Q: What does PBEsol give for Cd2AsCl (space group No. 160)?
A: The calculated band gap is 0.0 eV.

Q: What does HSE06 give for the titanium sulfide TiS (space group No. 187) (biaxial ε_∥ = +2.4%, (11-20) plane)?
A: The calculated band gap is 0.0 eV.

Q: What does HSE06+D3(BJ) give for CH3SiNO (space group Pnma) (at 4 GPa)?
A: The calculated band gap is 6.8 eV.

Task: estimate the PBE0 result for MgGaSiN3 (space group No. 9) (biaxial ε_∥ = -1%, (001) plane).
Answer: calculated band gap 5.8 eV

Q: What does PBEsol give for HfTiMo2N2 (space group Pm)?
A: The calculated band gap is 0.0 eV.

Task: estimate the LAK result for intermetallic TiCu3Al8 (space group No. 21) (pressurized to 12 GPa).
Answer: calculated band gap 0.0 eV

Task: estimate the HSE06 result for InGa2BP4 (space group No. 111).
Answer: calculated band gap 1.3 eV

Task: estimate the HSE06+D3(BJ) result for TaW3S7Te (space group No. 156) (+3% [11-20] uniaxial strain).
Answer: calculated band gap 0.0 eV

Task: estimate the GW (G0W0 from PBE) result for PbTiO3 (space group Amm2).
Answer: calculated band gap 3.7 eV

Task: estimate the sX-LDA result for In3Al2PSb4 (space group No. 5).
Answer: calculated band gap 0.7 eV

Task: estimate the HSE06+D3 result for CO2-III (space group Cmce) (+2.25% biaxial strain in the (010) plane).
Answer: calculated band gap 8.3 eV

Q: What does HSEsol give for 6R-TaSe2 (space group R3m) (+0.5% biaxial strain in the (0001) plane)?
A: The calculated band gap is 0.0 eV.
As measured, unstrained TaSe2 (2H, P63/mmc) has a band gap of 0 eV (a metal, no gap).

Task: estimate the HSE06+D3(BJ) result for C6H4Br2O2S (space group Pc) (-1% biaxial strain in the (001) plane).
Answer: calculated band gap 4.1 eV

Task: estimate the HSE06 result for the lead tin zinc telluride PbSnZn2Te4 (space group No. 12).
Answer: calculated band gap 0.0 eV

Q: What does r2SCAN0 give for SnGeSTe (space group No. 6) (-1.5% [010] uniaxial strain)?
A: The calculated band gap is 1.4 eV.

Task: estimate the PBEsol result for the magnesium zirconium telluride MgZrTe2 (space group No. 194).
Answer: calculated band gap 0.3 eV

Task: estimate the HSE06 result for Sr2TiNbO6 (space group Fm-3m).
Answer: calculated band gap 0.0 eV

Q: What does PBEsol give for Ca2SiTe4 (space group No. 74) (ordered Imma structure with 62% unlike-atom pairs)?
A: The calculated band gap is 0.0 eV.

Task: estimate the PBEsol+SOC result for the strontium zirconium hafnium oxide Sr2ZrHfO6 (space group No. 225).
Answer: calculated band gap 3.4 eV

Task: estimate the LDA+SOC result for O (space group No. 136) (pressurized to 6 GPa).
Answer: calculated band gap 0.0 eV

Q: What does r2SCAN give for FeCuAl (space group P4/nmm) (spins up-down-up-down)?
A: The calculated band gap is 0.0 eV.

Q: What does evGW@r2SCAN give for the titanium platinum sulfide Ti3PtS8 (space group No. 166) (+4.5% biaxial strain in (0001), no Poisson relaxation)?
A: The calculated band gap is 1.6 eV.

Q: What does HSE06 give for intermetallic Ca2RuCoSn4 (space group No. 38) (biaxial ε_∥ = +1%, (001) plane)?
A: The calculated band gap is 0.0 eV.

Task: estimate the HSE06+D3 result for C6H8N2O2 (space group P21/c) (at 2 GPa).
Answer: calculated band gap 3.1 eV

Task: estimate the r2SCAN result for C10H6S2 (space group No. 2) (pressurized to 1.5 GPa).
Answer: calculated band gap 2.5 eV

Task: estimate the mBEEF result for the palladium selenide Pd6Se (space group No. 166).
Answer: calculated band gap 0.0 eV

Task: estimate the LDA result for ordered NaSi0.75Ge0.25 (space group No. 25) (biaxial ε_∥ = +1%, (010) plane).
Answer: calculated band gap 0.0 eV

Task: estimate the optB88-vdW result for Si (space group Pm-3m) (+1.5% biaxial strain in the (001) plane).
Answer: calculated band gap 0.0 eV
When unstrained Si (adamantine, Fd-3m) is measured, the band gap is 1.12 eV (300 K).

Q: What does PBEsol give for intermetallic Re3Ir (space group No. 221)?
A: The calculated band gap is 0.0 eV.

Task: estimate the MS0 result for Ti2TaMoGeSi (space group Pm) (+3.6% shear strain between [001] and [010]).
Answer: calculated band gap 0.0 eV

Q: What does HSEsol give for intermetallic Nb5Pb (space group No. 65)?
A: The calculated band gap is 0.0 eV.

Q: What does HSEsol give for Fe2Si8As3P5 (space group No. 1) (ordered P1 structure with 42% unlike-atom pairs)?
A: The calculated band gap is 1.7 eV.